First-principles data

Calculations on Nb2TiHf2C2N3 (Imm2, orthorhombic) with r²SCAN+rVV10 yield a density of states within about 0.4 eV of the Fermi energy of 0.385 states/eV per atom.

With DFT (PBEsol), we obtain for a Ca-on-Ba substitution in ordered Ba0.5Sr0.5Bi3 (P4/mmm, tetragonal) (on 1 of 4 sublattice sites) a density of states within about 0.4 eV of the Fermi energy of 0.536 states/eV per atom.

With PBE+D3(BJ), we obtain for a Sb-on-S substitution (site 1 of 4) in W3TaS8 (P-6m2, hexagonal) (x_Sb = 12.5%) a density of states within about 0.4 eV of the Fermi energy of 0.298 states/eV per atom.

Calculations on molybdenum ditelluride (P21/m, monoclinic) with r²SCAN+D3(BJ) yield a density of states within about 0.4 eV of the Fermi energy of 0.304 states/eV per atom.

With DFT (r2SCAN), we obtain for Hf4Zr2C5N (C2, monoclinic) a density of states within about 0.4 eV of the Fermi energy of 0.140 states/eV per atom and a ZrHf2N3–ZrHf2C3 mixing energy (Immm endmembers as reference) of -45.97 meV/atom.

Calculations on NbVTaTe6 (Cm, monoclinic) with r²SCAN+rVV10 yield a density of states within about 0.4 eV of the Fermi energy of 0.404 states/eV per atom.

Calculations on a neutral C-on-N antisite (next to 5 Hf and 1 Ti) in ordered Hf1.5Ti0.5CN (P4mm, tetragonal) (32-atom simulation cell) with PW91 yield a density of states within about 0.4 eV of the Fermi energy of 0.238 states/eV per atom.

With DFT-LDA, we obtain for a C-on-N substitution (site 3 of 3) in AlGa3N3As (P3m1, trigonal) (on 1 of 12 sublattice sites) (remark: doubtful) a density of states within about 0.4 eV of the Fermi energy of 0.087 states/eV per atom.

With LDA (VWN), we obtain for Au2Ni3Fe3 (P2/m, monoclinic) a density of states within about 0.4 eV of the Fermi energy of 0.939 states/eV per atom, a degree of spin polarisation around EF of -56.06 % and a maximum atom-resolved spin moment of 2.692 Bohr magnetons.

Calculations on WMoAl10 (P312) with DFT (PBE) yield a density of states within about 0.4 eV of the Fermi energy of 0.198 states/eV per atom.

Calculations on a neutral Ce-on-La antisite in CeLaH4 (R-3m) (24-atom cell) with DFT (PBEsol) (remark: doubtful) yield a density of states within about 0.4 eV of the Fermi energy of 1.309 states/eV per atom and a degree of spin polarisation around EF of 62.71 %.

Calculations on a neutral Mg vacancy (8-fold site) in Mg3Li2Au (P-3m1) (36-atom cell) with DFT (PBE) yield a density of states within about 0.4 eV of the Fermi energy of 0.344 states/eV per atom.

With DFT (PBEsol), we obtain for HfTi3Si4 (Pm) a density of states within about 0.4 eV of the Fermi energy of 0.378 states/eV per atom.

With DFT-LDA, we obtain for a Se-on-N substitution (site 1 of 3) in Ti6CN5 (P-1, triclinic) (on 1 of 10 sublattice sites) a density of states within about 0.4 eV of the Fermi energy of 0.412 states/eV per atom.

Calculations on neutral B in an interstitial position in dhcp copper (36-atom simulation cell) with rSCAN yield a density of states within about 0.4 eV of the Fermi energy of 0.296 states/eV per atom.

With DFT (r2SCAN), we obtain for Al2CuNi (P4/mmm, tetragonal) a density of states within about 0.4 eV of the Fermi energy of 0.227 states/eV per atom.

Calculations on a Sn-on-Al substitution (4-fold site) in Al3InC3 (P-6m2, hexagonal) (x_Sn = 16.7%) with DFT (PBEsol) yield a density of states within about 0.4 eV of the Fermi energy of 0.209 states/eV per atom.

Calculations on a 2D form of ordered Sn0.5Ge0.5STe with rev-vdW-DF2 yield a density of states within about 0.4 eV of the Fermi energy of 0.470 states/eV per atom.

Calculations on a neutral Mo vacancy in Mo2WTa (Fm-3m, cubic) (32-atom simulation cell) with DFT (PBE) yield a density of states within about 0.4 eV of the Fermi energy of 0.576 states/eV per atom.

With DFT (PBE), we obtain for a P-on-N substitution in Ti2CN (R-3m, rhombohedral) (x_P = 25%) a density of states within about 0.4 eV of the Fermi energy of 0.342 states/eV per atom.

With DFT (PBEsol), we obtain for a Li-on-Pd substitution in Pd3Lu (Pm-3m, cubic) (on 1 of 24 sublattice sites) (remark: doubtful) a density of states within about 0.4 eV of the Fermi energy of 0.392 states/eV per atom.

With DFT-LDA, we obtain for InCdMg6 (P4/mmm, tetragonal) a density of states within about 0.4 eV of the Fermi energy of 0.388 states/eV per atom.

Calculations on ordered Ga0.5Al0.5 (C2/m, monoclinic) with DFT (PBEsol) yield a density of states within about 0.4 eV of the Fermi energy of 0.400 states/eV per atom.

With DFT-LDA, we obtain for In8CuCoPd2 (P422, tetragonal) a density of states within about 0.4 eV of the Fermi energy of 0.534 states/eV per atom.

With DFT (PBE), we obtain for nickel diselenide (Pa-3, cubic) a density of states within about 0.4 eV of the Fermi energy of 0.599 states/eV per atom.

Calculations on Cl substituting for S (next to 3 Co and 1 S) in FeCo3S8 (R-3) (1 in 16) with DFT (PBE) yield a density of states within about 0.4 eV of the Fermi energy of 0.481 states/eV per atom, a degree of spin polarisation around EF of 41.32 %, a cell spin magnetic moment of 4.935 Bohr magnetons and a maximum atom-resolved spin moment of 0.839 Bohr magnetons.

Calculations on CuMn3As2 (P4mm, tetragonal) with DFT (PBE) yield a density of states within about 0.4 eV of the Fermi energy of 0.613 states/eV per atom, a degree of spin polarisation around EF of -26.66 % and a maximum atom-resolved spin moment of 3.030 Bohr magnetons.

With PBE+D3(BJ), we obtain for a neutral S vacancy (site 3 of 3) in MoTaS3Se (P3m1, trigonal) (24-atom simulation cell) a density of states within about 0.4 eV of the Fermi energy of 0.236 states/eV per atom.

Calculations on a W-on-Mo substitution in MoZrS4 (P-6m2, hexagonal) (on 1 of 4 sublattice sites) with rev-vdW-DF2 yield a density of states within about 0.4 eV of the Fermi energy of 0.186 states/eV per atom.

With DFT (r2SCAN), we obtain for Sn2Ni2Cu3Ag (Pm, monoclinic) a density of states within about 0.4 eV of the Fermi energy of 0.429 states/eV per atom.

With DFT (PBEsol), we obtain for a S-on-Te substitution in NiAs-type scandium monotelluride (12.5% S-doped, under +1% (0001) epitaxial strain) a density of states within about 0.4 eV of the Fermi energy of 0.712 states/eV per atom.

With DFT (PBEsol), we obtain for a S-on-C substitution (next to 5 Ta and 1 Ti) in TiTa3C4 (C2/m, monoclinic) (x_S = 12.5%) a density of states within about 0.4 eV of the Fermi energy of 0.286 states/eV per atom.